First-principles data

According to r2SCAN+rVV10, the 121Sb Mössbauer spectrum of In4GeSb2Po in I-42m has an isomeric shift of Sb referred to InSb of 0.37 mm/s, an antimony nuclear quadrupole coupling e²Qq of -0.25 mm/s, a V_zz(Sb) of 0.57 ×10²¹ V/m² and a Sb-site field-gradient asymmetry parameter of 0.00.
According to r²SCAN, Y3Ir2Ge3 in Cmcm, no. 63 has a C44 of 62.2 GPa, a C55 of 56.5 GPa and a C66 of 49.5 GPa.